First-principles data

ωB97M-V//ωB97X-D3(BJ) predicts that the electron-induced loss of a singly charged fluorine cation from gas-phase GeF2Br leaving neutral GeFBr and 2 free electrons (remark: not checked against measurements) has a thermochemical threshold energy at 0 K of 20.49 eV.

ωB97M-V//ωB97X-D3(BJ) predicts that the gas-phase ion-pair dissociation e⁻ + FeOF2 → FeF2⁺ + O⁻ + e⁻ (remark: not checked against measurements; unsure, as CCSD(T) disagrees; the double hybrid and the other functionals disagree) has a thermochemical threshold energy at 0 K of 11.35 eV.

ωB97M-V//ωB97X-D3(BJ) gives dissociative electron capture by gaseous SnCl2I2 to give SnClI2⁻ and atomic chlorine (remark: not checked against measurements) a thermochemical threshold energy at 0 K of -0.50 eV.

CCSD(T)//ωB97X-D3(BJ) predicts that the gas-phase ion-pair dissociation e⁻ + CClBrI → CClBr⁺ + I⁻ + e⁻ (remark: not checked against measurements) has a thermochemical threshold energy at 0 K of 7.67 eV.

r2SCAN-D4//ωB97X-D3(BJ) predicts that the electron-induced loss of a singly charged oxygen cation from gas-phase SO3 leaving neutral SO2 and 2 free electrons (remark: not checked against measurements) has a thermochemical threshold energy at 0 K of 17.42 eV.

CCSD(T)//ωB97X-D3(BJ) predicts that the electron-induced loss of a singly charged hydrogen cation from gas-phase GeH2Cl leaving neutral GeHCl and 2 free electrons (remark: not checked against measurements) has a thermochemical threshold energy at 0 K of 15.51 eV.

CCSD(T)//ωB97X-D3(BJ) gives dissociative electron capture by gaseous SiFClI to give SiClI⁻ and atomic fluorine (remark: not checked against measurements) a thermochemical threshold energy at 0 K of 3.16 eV.

PBE0-D3(BJ)//ωB97X-D3(BJ) gives the gas-phase dissociative ionization e⁻ + GeH2(OMe)2 → GeH(OMe)2 + H⁺ + 2 e⁻ (remark: not checked against measurements) a thermochemical threshold energy at 0 K of 16.99 eV.

B2GP-PLYP-D3(BJ)//ωB97X-D3(BJ) predicts that the gas-phase dissociative ionization e⁻ + ZnMe(OEt) → ZnMe + OEt⁺ (rearranged) + 2 e⁻ (remark: not checked against measurements) has a thermochemical threshold energy at 0 K of 10.02 eV.

B2GP-PLYP-D3(BJ)//ωB97X-D3(BJ) predicts that the gas-phase DEA reaction GeCl2I + e⁻ → GeCl2 + I⁻ (remark: not checked against measurements) has a thermochemical threshold energy at 0 K of -2.08 eV.

ωB97M-V//ωB97X-D3(BJ) gives the gas-phase DEA reaction YFCl2 + e⁻ → YFCl + Cl⁻ (remark: not checked against measurements) a thermochemical threshold energy at 0 K of 1.75 eV.

CCSD(T)//ωB97X-D3(BJ) gives dissociative electron ionisation of an isolated CF3CF=CH2 molecule into CF3CCH2⁺, atomic fluorine and 2 outgoing electrons (parent molecule: 2,3,3,3-tetrafluoropropene) a thermochemical threshold energy at 0 K of 14.56 eV.

B2GP-PLYP-D3(BJ)//ωB97X-D3(BJ) predicts that the gas-phase dissociative electron attachment e⁻ + ScCl2(SMe) → ScCl2 + SMe⁻ (remark: not checked against measurements) has a thermochemical threshold energy at 0 K of 2.16 eV.

r2SCAN-D4//ωB97X-D3(BJ) gives the electron-induced loss of a singly charged hydrogen cation from gas-phase IrH(PF3)4 leaving neutral Ir(PF3)4 and 2 free electrons (remark: not checked against measurements) a thermochemical threshold energy at 0 K of 17.06 eV.

B2GP-PLYP-D3(BJ)//ωB97X-D3(BJ) gives the electron-induced loss of a singly charged fluorine cation from gas-phase SiFBrI2 leaving neutral SiBrI2 and 2 free electrons (remark: not checked against measurements) a thermochemical threshold energy at 0 K of 23.50 eV.

PBE0-D3(BJ)//ωB97X-D3(BJ) predicts that dissociative electron ionisation of an isolated HfF4(C2H4) molecule into HfF4⁺, neutral C2H4 and 2 outgoing electrons (remark: not checked against measurements) has a thermochemical threshold energy at 0 K of 14.20 eV.

CCSD(T)//ωB97X-D3(BJ) gives the gas-phase dissociative ionization e⁻ + ZnH(OEt) → ZnH⁺ + OEt + 2 e⁻ (remark: not checked against measurements; a structure keeps a stray imaginary mode) a thermochemical threshold energy at 0 K of 11.74 eV.

ωB97M-V//ωB97X-D3(BJ) gives the gas-phase DEA pathway of CF3CHF with CF3⁻ as the ionic fragment and CHF as the neutral fragment (parent molecule: 1,2,2,2-tetrafluoroethyl radical) (remark: not checked against measurements) a thermochemical threshold energy at 0 K of 2.04 eV.

ωB97M-V//ωB97X-D3(BJ) gives the gas-phase ion-pair formation e⁻ + MnCp2 → MnCp⁺ + Cp⁻ + e⁻ (remark: not checked against measurements; a ground state's spin is unsure) a thermochemical threshold energy at 0 K of 7.87 eV.

CCSD(T)//ωB97X-D3(BJ) gives the gas-phase dissociative electron attachment e⁻ + HfCpCl2 → HfCl2 + Cp⁻ (remark: not checked against measurements; spin-contaminated) a thermochemical threshold energy at 0 K of 2.82 eV.

CCSD(T)//ωB97X-D3(BJ) predicts that the gas-phase DEA pathway of Rh(CO)(NH3) with Rh(CO)⁻ as the ionic fragment and NH3 as the neutral fragment (remark: not checked against measurements) has a thermochemical threshold energy at 0 K of -0.03 eV.

B2GP-PLYP-D3(BJ)//ωB97X-D3(BJ) gives the gas-phase dissociative ionization e⁻ + MgH(NEtMe) → Mg(NEtMe)⁺ (rearranged) + H + 2 e⁻ (remark: not checked against measurements) a thermochemical threshold energy at 0 K of 9.53 eV.

PBE0-D3(BJ)//ωB97X-D3(BJ) gives the gas-phase dissociative ionization e⁻ + IrO2F2 → IrOF2⁺ + O + 2 e⁻ (remark: not checked against measurements) a thermochemical threshold energy at 0 K of 13.63 eV.

PBE0-D3(BJ)//ωB97X-D3(BJ) predicts that the gas-phase ion-pair formation e⁻ + ZnH(SiMe3) → ZnH⁻ + SiMe3⁺ + e⁻ (remark: not checked against measurements) has a thermochemical threshold energy at 0 K of 8.23 eV.

ωB97M-V//ωB97X-D3(BJ) gives dissociative electron capture by gaseous ReO2Cl to give ReOCl⁻ and atomic oxygen (remark: not checked against measurements) a thermochemical threshold energy at 0 K of 4.46 eV.

PBE0-D3(BJ)//ωB97X-D3(BJ) predicts that the gas-phase DEA pathway of Co(SiH3)(CO)2 with Co(SiH3)(CO)⁻ as the ionic fragment and CO as the neutral fragment (remark: not checked against measurements; a ground state's spin is unsure) has a thermochemical threshold energy at 0 K of -0.45 eV.

r2SCAN-D4//ωB97X-D3(BJ) predicts that dissociative electron capture by gaseous CHFCl2 to give CFCl2⁻ and atomic hydrogen (remark: not checked against measurements) has a thermochemical threshold energy at 0 K of 1.94 eV.

ωB97M-V//ωB97X-D3(BJ) predicts that the gas-phase dissociative ionization e⁻ + MgCp2 → MgCp⁺ + Cp + 2 e⁻ (remark: not checked against measurements) has a thermochemical threshold energy at 0 K of 9.96 eV.

B2GP-PLYP-D3(BJ)//ωB97X-D3(BJ) gives the gas-phase dipolar dissociation e⁻ + NbCl → Nb⁺ + Cl⁻ + e⁻ (remark: not checked against measurements; an atom's spin-orbit lowering may be too small) a thermochemical threshold energy at 0 K of 7.73 eV.

CCSD(T)//ωB97X-D3(BJ) predicts that the gas-phase dissociative electron attachment e⁻ + WO2 → WO + O⁻ (remark: not checked against measurements; some of this molecule's thresholds have a large triples correction; a ground state's spin is unsure) has a thermochemical threshold energy at 0 K of 5.32 eV.

PBE0-D3(BJ)//ωB97X-D3(BJ) predicts that the gas-phase dissociative electron attachment e⁻ + MoO2Cl(OiPr) → MoO2Cl⁻ + OiPr (remark: not checked against measurements; a ground state's spin is unsure) has a thermochemical threshold energy at 0 K of 1.74 eV.

PBE0-D3(BJ)//ωB97X-D3(BJ) predicts that the gas-phase dissociative ionization e⁻ + MoCl3(NEtMe) → MoCl2(NEtMe) + Cl⁺ + 2 e⁻ (remark: not checked against measurements) has a thermochemical threshold energy at 0 K of 16.41 eV.